Cu3Se2 (P-421m); MS2; DOS within ~0.4 eV of EF: 0.556 states/eV per atom
trigonal TaNbN (P31m), H_i^{×} center, 27-atom supercell; LAK; DOS within ~0.4 eV of EF: 0.375 states/eV per atom
cubic Fe9Co7 (Pm-3m); PBE; DOS within ~0.4 eV of EF: 0.666 states/eV per atom; spin polarization near EF: -36.20 %; largest atomic spin magnetic moment: 2.725 μ_B
tetragonal CsO2, Ba_Cs center, on 1 of 8 sublattice sites; LDA (remark: doubtful); DOS within ~0.4 eV of EF: 1.175 states/eV per atom
hexagonal WTiSe2Te2 (P-6m2); r2SCAN; DOS within ~0.4 eV of EF: 0.411 states/eV per atom
hexagonal SbNbS4 (P-6m2), Ge_Sb center, dopant: Ge, 25%; SCAN; DOS within ~0.4 eV of EF: 0.552 states/eV per atom
tetragonal Na2LiTlTe3 (P4/mmm); PBEsol (remark: doubtful); DOS within ~0.4 eV of EF: 0.440 states/eV per atom
hexagonal NbWTe4 (P-6m2); r2SCAN (remark: doubtful); DOS within ~0.4 eV of EF: 0.431 states/eV per atom
PtCuAl3 (P3m1), under +2% of biaxial strain in the (0001) plane; r2SCAN (remark: doubtful); DOS within ~0.4 eV of EF: 0.220 states/eV per atom
D023 ZrAl3 (I4/mmm); LDA; DOS within ~0.4 eV of EF: 0.265 states/eV per atom
tetragonal Zr2Fe (I4/mcm), Co_Fe center, on 1 of 8 sublattice sites; PBEsol; DOS within ~0.4 eV of EF: 1.089 states/eV per atom
CrNb3S6 (P6322); r2SCAN; DOS within ~0.4 eV of EF: 0.155 states/eV per atom; spin polarization near EF: 77.06 %; largest atomic spin magnetic moment: 2.663 μ_B
MgCu2-type CaAl2, V_Al^{×} center, 24-atom supercell; PBEsol; DOS within ~0.4 eV of EF: 0.501 states/eV per atom
hexagonal W3ZrS8 (P-6m2), Bi_S center (site 1 of 4), on 1 of 24 sublattice sites; PBE+D3(BJ); DOS within ~0.4 eV of EF: 0.268 states/eV per atom
triclinic HfZrTi2Si4 (P-1), Ge_Si center (next to 1 Hf, 2 Si, 4 Ti and 2 Zr), on 1 of 16 sublattice sites; PBEsol; DOS within ~0.4 eV of EF: 0.360 states/eV per atom
monoclinic Al13Os4 (C2/m), Sn_Al center (site 1 of 7), dopant: Sn, 7.69%; PBEsol; DOS within ~0.4 eV of EF: 0.200 states/eV per atom